Computed values

GaTe, sheet, +3% uniaxial strain in its plane, at right angles to a shortest lattice vector / DFT (PBEsol) / strain energy: 4.920 meV per atom / 2D uniaxial stress σ (positive in tension): 1.607 N/m
Sn$_{2}$Ge$_{3}$Si$_{3}$ in Cm, under uniaxial strain of +2% in the [100] direction, other dimensions fixed / GFN1-xTB (tight binding) / strain energy: 3.907 meV per atom / uniaxial stress (tension positive): 2.422 GPa
SiC in P3m1, +2% [0001] uniaxial strain / PET-OMat-S (machine-learned potential) / strain energy: 6.512 meV per atom / uniaxial stress (tension positive): 9.866 GPa
Sn$_{2}$S$_{3}$Se in P3m1, +3% biaxial strain parallel to (11-20), zero out-of-plane strain / PBE+D3(BJ) / strain energy: 10.34 meV per atom / direction-averaged in-plane stress σ$_{ip}$ (positive for tension): 2.202 GPa
Nb2TiVO8 in Cm, -1.6% biaxial strain in the (001) plane / MACE-MPA-0 (machine-learned potential) / strain energy: 5.471 meV per atom / direction-averaged in-plane stress σ$_{ip}$ (positive for tension): -4.138 GPa
CoRhRuTa in Pmmm, +3% [010] uniaxial strain / PET-OMat-S (machine-learned potential) / strain energy: 7.010 meV per atom / uniaxial stress (tension positive): 5.295 GPa
SnZrHf$_{2}$S$_{8}$ in P2/m, +1.2% equibiaxial strain in (001) / PBE+D3(BJ) / strain energy: 2.616 meV per atom / direction-averaged in-plane stress σ$_{ip}$ (positive for tension): 1.742 GPa
zinc-blende CdS, -1.5% equibiaxial strain in (110) / DFT (PBEsol) / strain energy: 3.461 meV per atom / direction-averaged in-plane stress σ$_{ip}$ (positive for tension): -1.321 GPa